Calculated properties

With r2SCAN, we obtain for the (010) surface of Mg2CdS3 in Fdd2 (18.1 Å film) a surface energy of 0.58 J/m2.
With PBEsol, we obtain for the (101) surface of AmOCl in P4/nmm (6.8 Å film) a surface energy of 0.86 J/m2.
Calculations on the (10-11) surface of BaMg3 in P63/mmc (8.2 Å film) with r2SCAN (remark: doubtful: the cell, or its vacuum, may be too small for this result) yield a surface energy of 0.42 J/m2.
With PET-MAD-S 1.6 (machine-learned potential), we obtain for the (100) surface of Ra2GeO4 in I4/mmm (10.1 Å film) a surface energy of 1.09 J/m2.